First-principles data

## breaking of the Nb-O bond in a cluster model of Nb2O5, NbO(OH)2-ONbO(OH)2, by HF with H3O⁺ participation in the aqueous phase, 3 further explicit waters, etchant at 1 mol/L, its parts already together, a path on which the metal first binds the new group
ωB97M-V/C-PCM//B3LYP-D4 results
remark: this method missed its lab check; the change with temperature is unreliable; the metal has fewer neighbors than in many solids, so may react far more easily than its film; the metal may hold too few waters; ωB97M-V's barriers on metals are below measured ones; forms with a further bridge, which can be much lower, were left out
log10 of the pseudo-first-order Eyring rate constant per bond in s⁻¹ at 80 °C and 1 mol/L preassociated etchant: 6.8